Calculated properties

Q: What does BEEF-vdW give for triclinic C₃₀H₁₆N₉ (#2)?
A: The formation energy from the elements is 0.11 eV atom⁻¹.

Task: estimate the WC result for orthorhombic Ta (#66).
Answer: calculated Eg 0.00 eV
When Ta (phase not stated) is measured, the band gap is 0 eV (a metal, no gap).

Q: What does DFT-HSE06 give for orthorhombic BTe (#42) (under +2.25% shear between [010] and [100]) (remark: doubtful)?
A: The hole effective mass (harmonic mean over directions) is 0.280 m0.

Q: What does DFT-r2SCAN give for tetragonal Hf₂MoCd (#123) (lattice parameters set to Hf₂MoIn values)?
A: The density of electronic states g(E) within roughly 0.2 eV on either side of the Fermi level is 0.708 states/eV per atom, the mean magnitude of the group velocity on the Fermi surface is 3.833 10⁵ m/s, the G_Hill is 48.81 GPa, the E_Hill is 129.1 GPa, the C11 is 203.6 GPa and the C12 is 96.42 GPa.

Task: estimate the DFT-r2SCAN result for orthorhombic InGa₅Al₂P₂As₆ (#42) (-4.5% equibiaxial strain in (001)).
Answer: distance from gallium to the furthest atom in its first coordination sphere 2.417 Å and out-of-plane strain normal to (001) 4.038 %

Task: estimate the DFT-PBEsol result for cubic CrRu (#221).
Answer: average volume per atom 12.7 Å³/atom

Task: estimate the mBEEF result for rhombohedral LiIr₂AgO₆ (#146).
Answer: density of electronic states g(E) within roughly 0.2 eV on either side of the Fermi level 0.586 states/eV per atom

Q: What does rev-vdW-DF2 give for PbAs2O2F8 (P-1) (remark: doubtful)?
A: The hole effective mass (harmonic mean over directions) is 4.086 m0.